Computed values

Compound  Symmetry  Case  Theory  Remark  Result
V$_{2}$HfTa$_{2}$C$_{5}$  Immm  -0.8% biaxial strain in the (010) plane  PET-OMat-S (machine-learned potential)  -  strain energy per atom 2.743 meV per atom; average in-plane normal stress (+ tensile, − compressive) -5.297 GPa
NiV$_{2}$O$_{6}$  -  two-dimensional (2D) nanosheet, +1.5% biaxial strain in its plane  SevenNet-l3i5 (machine-learned potential)  -  strain energy per atom 1.798 meV per atom; average in-plane stress σ$_{2D}$ (+ tensile, − compressive) 1.110 N/m
MgZn$_{3}$O$_{4}$  Amm2  -1% uniaxial strain along [010]  PBE  -  strain energy per atom 0.504 meV per atom; tension-positive uniaxial stress -1.104 GPa
TaV2MoCN3  P3m1  +1.2% biaxial strain in the (0001) plane  MACE-MPA-0 (machine-learned potential)  -  strain energy per atom 5.189 meV per atom; average in-plane normal stress (+ tensile, − compressive) 6.886 GPa
Mn6SnBi  P-6m2  -3% biaxial strain in the (11-20) plane, other dimensions held  PET-OMat-S (machine-learned potential)  -  strain energy per atom 35.69 meV per atom; average in-plane normal stress (+ tensile, − compressive) -15.61 GPa
GaAl$_{2}$Sb$_{3}$  Imm2  +1% uniaxial strain along [010]  MACE-MPA-0 (machine-learned potential)  -  strain energy per atom 0.633 meV per atom; tension-positive uniaxial stress 0.678 GPa
MnFe$_{2}$Ni$_{5}$  C222  +1% biaxial strain in the (001) plane  MEAM (force field)  -  strain energy per atom 2.212 meV per atom; average in-plane normal stress (+ tensile, − compressive) 3.073 GPa
NaMnH$_{3}$  Pm$\bar{3}$m  +1.5% biaxial strain in the (111) plane, other dimensions held  HSE06  not the ground state; doubtful: it includes the strain energy of another functional's geometry  strain energy per atom -7.171 meV per atom
anatase TiO$_{2}$  -  +1% biaxial strain in the (001) plane  r2SCAN+D3(BJ)  -  strain energy per atom 2.175 meV per atom; average in-plane normal stress (+ tensile, − compressive) 3.113 GPa
Rb$_{2}$PdF$_{6}$  Fm$\bar{3}$m  -3% biaxial strain in the (001) plane  PBEsol  -  strain energy per atom 3.578 meV per atom; average in-plane normal stress (+ tensile, − compressive) -1.087 GPa
Sn$_{2}$SSe$_{3}$  C2/m  -2% biaxial strain in the (100) plane  PBE+D3(BJ)  -  strain energy per atom 7.802 meV per atom; average in-plane normal stress (+ tensile, − compressive) -2.598 GPa
MgZn$_{4}$O$_{5}$  Cm  -3.6% biaxial strain in the (100) plane  MACE-MPA-0 (machine-learned potential)  -  strain energy per atom 18.84 meV per atom; average in-plane normal stress (+ tensile, − compressive) -6.620 GPa
RhCo  P-3m1  +1% uniaxial strain along [11-20]  SevenNet-0 (machine-learned potential)  -  strain energy per atom 0.673 meV per atom; tension-positive uniaxial stress 1.669 GPa
ZnLa$_{4}$HgSe$_{8}$  I$\bar{4}$  +2% biaxial strain in the (001) plane, other dimensions held  PET-OMat-S (machine-learned potential)  -  strain energy per atom 7.388 meV per atom; average in-plane normal stress (+ tensile, − compressive) 1.759 GPa
InAlN2  P3m1  +2% biaxial strain in the (10-10) plane, other dimensions held  PET-MAD-S 1.6 (machine-learned potential)  -  strain energy per atom 12.72 meV per atom; average in-plane normal stress (+ tensile, − compressive) 7.585 GPa
WZ InP  -  +2.25% shear strain between [11-20] and [1-100]  PBE  -  strain energy per atom 1.289 meV per atom; stress in shear 0.700 GPa
Ga$_{4}$PAs$_{3}$  R3m  -4.5% uniaxial strain along [0001], other dimensions held  PET-OMAD-S (machine-learned potential)  -  strain energy per atom 19.82 meV per atom; tension-positive uniaxial stress -6.594 GPa
MgAl3  Cmmm  +3% biaxial strain in the (001) plane  PBEsol  doubtful  strain energy per atom 8.566 meV per atom
orthorhombic tridymite (SiO$_{2}$)  C222$_{1}$  +1.5% biaxial strain in the (001) plane, other dimensions held  PBEsol  -  strain energy per atom 0.818 meV per atom; average in-plane normal stress (+ tensile, − compressive) 0.858 GPa
W$_{3}$MoS$_{8}$  P$\bar{6}$m2  +3.6% shear strain between [0001] and [11-20]  rVV10  -  strain energy per atom 1.027 meV per atom; stress in shear 0.471 GPa
RhCoAl$_{2}$  P4/mmm  +1.5% uniaxial strain along [100], other dimensions held  MACE-MPA-0 (machine-learned potential)  -  strain energy per atom 3.013 meV per atom; tension-positive uniaxial stress 4.973 GPa
Y$_{3}$Sc$_{2}$In$_{3}$N$_{8}$  Cm  +2% biaxial strain in the (010) plane  PET-OMAD-S (machine-learned potential)  -  strain energy per atom 10.76 meV per atom; average in-plane normal stress (+ tensile, − compressive) 6.657 GPa
MoTe$_{2}$  -  two-dimensional (2D) nanosheet, +3% biaxial strain in its plane  PET-OMat-S (machine-learned potential)  -  strain energy per atom 20.14 meV per atom; average in-plane stress σ$_{2D}$ (+ tensile, − compressive) 2.776 N/m
GaAlAs$_{2}$  Cm  +2% biaxial strain in the (001) plane, other dimensions held  GFN1-xTB (tight binding)  -  strain energy per atom 7.496 meV per atom; average in-plane normal stress (+ tensile, − compressive) 2.484 GPa